| compound | space group | case | method | electron work function [eV] | lab value |
|---|---|---|---|---|---|
| 1T-titanium(IV) selenide | P-3m1 | 2D slab, 2-layer slab | DFT-LDA | 5.51 | - |
| niobium(IV) selenide | - | 2D slab | DFT (PBE) | 5.49 | - |
| hexagonal NiSe | P63/mmc | (10-10) surface, 6.3 Å film | BLYP | 4.89 | - |
| Fe3Ni2 | - | (110) film, about 8 Å thick ({321} on the underlying cubic axes) | DFT (PBEsol) | 4.47 | - |
| Ge2LaNi2(100) | I4/mmm | 4.2 Å slab | PW91 | 3.67 | - |
| Au | I4/mmm | (001) surface, 5.7 Å film | DFT-LDA | 5.20 | Au (fcc, Fm-3m): work function = 5.47 eV (single crystal, (001) face) |
| dinickel germanide(11-20) | P6_3/mmc | 7.9 Å slab | DFT (PBE) | 4.87 | - |
| TaWTe4 | Cm | sheet, 2 layers | PBE+D3(BJ) | 4.89 | - |
| SnGe2 | P-3m1 | (10-11) surface, 3.5 Å film, hydrogen-capped | DFT (PBE) | 4.49 | - |
| ordered AsSbS1.5Te1.5(010) | C2/m | 6.0 Å slab | DFT (PBE) | 4.65 | - |
| sodium bismuth disulfide | - | (11-20)-oriented film, slab thickness ca. 8 Å, Miller indices {110} in the underlying cubic lattice, Ti substitution at the outermost Bi positions | DFT (PBEsol) | 3.53 | - |
| OTi2Zr(100) | Cmmm | 4.7 Å slab | r2SCAN meta-GGA | 3.82 | - |